Calculated properties

Calculations on a Zn atom (bonded to 4 O; 3.88 Å from the defect) at an O vacancy holding one H (charge -1; as H on metal; the missing O was bonded to 1 Ga and 3 Zn; nearest metals Ga at 1.6 Å, Zn at 1.8 Å, Zn at 2.1 Å, Zn at 2.7 Å and Ga at 3.2 Å) in a-GaZnO (Ga:Zn = 1:5) with HSE06 on r2SCAN geometries (remark: such values missed their lab check; a learned potential made the glass; metals trap two of the electrons, and in HSE06 such forms are almost never as stable as charge +1) yield a quadrupole coupling C_Q of ⁶⁷Zn of 17.8 MHz.
With r2SCAN, we obtain for a Zn atom (bonded to 5 O at 1.90 to 2.45 Å) in amorphous Ga-Zn oxide (Ga:Zn = 1:2) (defect-free, quenched sample 4) (remark: such values missed their lab check; a learned potential made the glass) a quadrupole coupling C_Q of ⁶⁷Zn of 35.5 MHz and a field-gradient asymmetry η of 0.78.